Simulation summary

Formula & Symmetry & Method & Result \\
\hline
Sb$_4$SiSe$_8$ & F$\bar{4}$3m & HSE06 & median energy of the optical transitions 3.918 eV \\
RbAlSe$_2$ & C2/c & HSE12s & median energy of the optical transitions 7.323 eV \\
SnGe$_4$C$_2$Si & I$\bar{4}$ & HSE06 & median energy of the optical transitions 4.510 eV; energy of mixing from SnGe6Si and SnC6Si in the I-4 structure 211.1 meV/atom \\
ilmenite CdTiO3 & R-3 & HSE06 & median energy of the optical transitions 8.523 eV \\
Ge$_3$NO$_4$F$_3$ & R3 & HSEsol & median energy of the optical transitions 8.359 eV \\
CaMg$_2$Al$_2$N$_4$ & Cm & v2-sregTM & median energy of the optical transitions 6.845 eV \\
Bi$_2$SnO$_5$ & Cmc2$_1$ & evGW@r2SCAN & median energy of the optical transitions 8.238 eV \\
Ag$_2$B$_2$SSe$_3$ & P1 & TPSS & median energy of the optical transitions 4.977 eV \\
AgScO$_2$ & C2/m & PBEsol & median energy of the optical transitions 5.282 eV \\
KIn$_2$ClBr$_2$ & I4/mmm & PBEsol & median energy of the optical transitions 4.281 eV \\
AlB$_4$P$_3$Sb$_2$ & R3m & r2SCAN+rVV10 & median energy of the optical transitions 5.250 eV \\
HfTeSCl$_2$ & Cm & r²SCAN & median energy of the optical transitions 4.631 eV \\